crystal	space group	system	theory	remark	result
C18H12N4	P-1	at 0.5 GPa	r²SCAN+D3(BJ)-ATM	doubtful	harmonic average of the effective mass of holes over crystal directions 0.711 m_e
Zn7Cu	Fmmm	-	HSE06 hybrid DFT	-	density of states N(E) averaged over approximately EF ± 0.2 eV 0.250 states/eV per atom
Ru2MnAs	P4/mmm	collinear up-up-down state	HISS	-	magnetic moment per atom 0.32 μ_B/atom
NbAlSr2O6	C2/m	-	r2SCAN meta-GGA	doubtful	harmonic average of the effective mass of holes over crystal directions 1.289 m_e
ordered GaTe0.25S0.75	Pm	shear strain of +3.38% between the [100] and [010] directions	HSE06+D3	-	average nearest-neighbor distance 2.371 Å; shortest bond length from Te to its first coordination sphere 2.586 Å; first-shell Te bond distance (max.) 2.611 Å
Zn3SiSe2F6	P-3m1	-	SCAN+rVV10	-	V/N 16.0 Å³ per atom
LaCrCl2F4	I4/mmm	-	DFT (PBEsol)	-	maximum atom-resolved spin moment 2.782 Bohr magnetons; E_MCA (positive: easy axis, negative: easy plane) 0.006 meV atom⁻¹; E_MCA/V (easy axis positive) 0.039 MJ/m³; atomic orbital magnetic moment (most magnetic element) -0.044 Bohr magnetons
K2HgSe2	C2/m	-	DFT (PBEsol)	-	transverse elastic wave velocity in the polycrystal 0.998 km s⁻¹; θD from elastic constants 100.2 K